Simulation summary

| crystal | symmetry | system | method | remark | result |
|---|---|---|---|---|---|
| a-Al$_2$O$_3$ (7.2 OH/nm²) | - | Cl atom (bonded to 3 F) of intact adsorbed ClF3, θ = 0.90 nm⁻² | r2SCAN on r2SCAN+rVV10 geometries | one small patch, and a learned potential made the glass; the surface is metastable, as it has a lower form; at best metastable, as a reacted form is lower; less sure, as electrons probably drifted into a level that the hole pulls down | Bader charge of Cl (with the core hole, counting its charge) 1.14 e; adsorbate's gain of Bader electrons with the core hole (which overstates the charge transfer) 0.64 |
| rhodium | Fm-3m | chlorine hopping between interstitial positions, highest saddle point along the three-dimensional migration path, Cl with 7 Rh in its first coordination shell | r2SCAN | - | Bader charge of Cl -0.39 e; Bader volume of Cl 11.2 Å³ |